The band of the O-H stretch of OH bonded to In (2 modes per cell) at the reacting site before the step In-O-H* + HfCl4 → In-O-HfCl3* + HCl (earlier: InMe3 binds at O-H and loses Me as CH4, then H2O replaces the grafted group's Me with OH, releasing CH4 (twice)) on alpha-cristobalite SiO2 (101) surface carrying 4.9 × 10¹⁴ single silanols/cm² (1.6 nm² cell) was studied in r²SCAN+rVV10, where its bond length averaged over the stretching bonds equals 0.962 Å and its longitudinal interatomic force constant (Cartesian IFC) of the bond equals 50.2 eV/Å².